First-principles data

triclinic Ba3Sr3Cu6Mn4O8S6 (P1)
functional: r2SCAN+U
highest magnetic moment on any atom: 3.93 μ_B
volume magnetization μ0M: 0.00 T
magnitude of the spin polarisation P at the Fermi energy: 4 %
energy change from FM to the most stable non-FM ordering: -25 meV per magnetic atom